Simulation summary

BaZnGe (P6_3/mmc, no. 194) / r2SCAN+rVV10 / D_calc: 5.61 g cm⁻³ / energy above the lowest-energy combination of other phases: -44 meV/atom / cohesive energy of the solid: 3.26 eV per atom / total DOS at the Fermi energy: 0.17 per eV per atom
lithium aluminum bromide (LiAlBr4) (Cmcm, no. 63) / DFT (LDA) / electronic dielectric constant: 3.57 / lowest Γ-point optical vibrational wavenumber: 43 1/cm / maximum phonon frequency ω_max at Γ (with NAC): 449 1/cm / total hyperbolic bandwidth: 178 1/cm
Cs2RbAlF6 (Fm-3m) / PBEsol, harmonic / PBEsol frequency of the lowest zone-center optical mode (imaginary given as negative): 46 1/cm / PBEsol wavenumber of the highest mode at q = 0 with no LO-TO correction: 546 1/cm / min ωph(q) over cell-doubling q (PBEsol, < 0 if imaginary): 46 1/cm / GGA-PBEsol frequency of the leading phonon instability (negative, 0 if absent): 0 1/cm / maximum phonon frequency (PBEsol): 605 1/cm / mean vibrational frequency calculated with the PBEsol functional: 220 1/cm
LiSrN (P4/nmm, no. 129) / r2SCAN+rVV10 / magnetization M: 0.00 Bohr magnetons per atom
CaAl4 (I4/mmm, no. 139) / PBEsol with the coupling to phonons / electronic specific heat coefficient γ: 5.86 mJ/(mol K²)
cubic strontium difluoride / DFT-r2SCAN (remark: without LO-TO splitting) / top zone-centre optical mode: 289 1/cm; vs experiment: highest zone-centre phonon 383 cm⁻¹ (fluorite, 300 K)
MgBe2Cl6 (C2/m, no. 12) / r2SCAN+rVV10 / computed E_gap: 6.58 eV
BaNb2WSe6 (P-62m, no. 189) / r2SCAN+rVV10 / magnetization M: 0.00 Bohr magnetons per atom